Calculated properties

interstitial H near the Si₃N₄/GaN interfaces on both polar faces, 2.5 Å into the amorphous Si3N4 from interface 2, the N face, (000-1), of GaN against Si3N4, bonded to 1 N at charge +1, bonded to 1 Si at charge -1, Fermi level at the VBM of GaN, against H2 molecules by HISS (remark: one site in one model; its depth differs with its charge; not checked against measurements) → E_f (q = -1) 3.25 eV
Nb₂B₃ (Cmcm), DFT-r2SCAN optimised structure, c0 < a0 < b0 by PBEsol + Boltzmann transport with a constant mean free path (remark: the same calculation in r2SCAN missed its lab check) → effective carrier density derived from the magnitude of the averaged Hall coefficient at 295 K 13.2 ×10²² cm⁻³, Hall mobility per nm of mean free path at 295 K 0.441 cm²/(V s)